Calculated properties

Calculations on one impact of a neutral 50 eV Xe atom on surface-fluorinated monoclinic HfO2(-111) (F areal density 18.3 nm⁻²) (normal incidence, aimed 0.1 Å from the highest Hf atom, on a line passing 0.54 Å from an F 1.8 Å above the top and 0.10 Å from an Hf at the top, slab at 0 K, depths below the host's highest atom, negative above it) with r2SCAN molecular dynamics (remark: one trajectory, not a mean) yield a kinetic energy of the impinging particle at a simulation time of 55.2 fs of 6.12 eV, a kinetic energy of the impinging particle at a simulation time of 63.6 fs of 0.81 eV, a kinetic energy of the impinging particle at a simulation time of 147.6 fs of 1.25 eV, a kinetic energy of the impinging particle at a simulation time of 189.5 fs of 1.63 eV, a kinetic energy of the impinging particle at a simulation time of 229.2 fs of 1.78 eV and a kinetic energy of the impinging particle at a simulation time of 305.4 fs of 1.81 eV. With r2SCAN molecular dynamics, we obtain for one impact of a neutral 50 eV Ar atom on adsorbate-free Mo(110) (normal impact, aim point at in-plane distances of 1.56 and 1.68 Å from two outermost-layer Mo atoms, sample at 0 K, depths referenced to the topmost host atom, negative outward) (remark: one trajectory, not a mean) a kinetic energy of the impinging particle at a simulation time of 27.9 fs of 23.60 eV, a kinetic energy of the impinging particle at a simulation time of 34.2 fs of 17.12 eV, a kinetic energy of the impinging particle at a simulation time of 38.5 fs of 2.17 eV, a kinetic energy of the impinging particle at a simulation time of 48.8 fs of 4.67 eV, a kinetic energy of the impinging particle at a simulation time of 75.6 fs of 5.63 eV and a kinetic energy of the impinging particle at a simulation time of 111.1 fs of 6.60 eV. With r2SCAN molecular dynamics, we obtain for one impact of a neutral 50 eV Ar atom on bare W(110) (incident at 30° from the normal, on a line that passes 0.55 Å from W at the top and 0.63 Å from W 2.1 Å below the top, slab at 0 K, depths below the host's highest atom, negative above it) (remark: one trajectory, not a mean) a kinetic energy of the impinging particle at a simulation time of 0.8 fs of 50.02 eV, a kinetic energy of the impinging particle at a simulation time of 5 fs of 49.99 eV, a kinetic energy of the impinging particle at a simulation time of 9.2 fs of 49.81 eV, a kinetic energy of the impinging particle at a simulation time of 13.4 fs of 49.25 eV, a kinetic energy of the impinging particle at a simulation time of 17.6 fs of 46.78 eV and a kinetic energy of the impinging particle at a simulation time of 22.2 fs of 26.79 eV. Calculations on one impact of a neutral 35 eV Ar atom on pristine TiN(100) (normal incidence, aimed 0.1 Å from the center of the widest gap in the top layer, impact parameters 1.40 and 1.58 Å to two top-layer N atoms, slab temperature 0 K, depth measured from the topmost host atom (negative above it)) with r2SCAN molecular dynamics (remark: one trajectory, not a mean) yield a kinetic energy of the impinging particle at a simulation time of 1 fs of 35.04 eV, a kinetic energy of the impinging particle at a simulation time of 6 fs of 35.02 eV, a kinetic energy of the impinging particle at a simulation time of 11 fs of 34.74 eV, a kinetic energy of the impinging particle at a simulation time of 16.1 fs of 32.91 eV, a kinetic energy of the impinging particle at a simulation time of 21.4 fs of 25.80 eV and a kinetic energy of the impinging particle at a simulation time of 26.5 fs of 14.38 eV.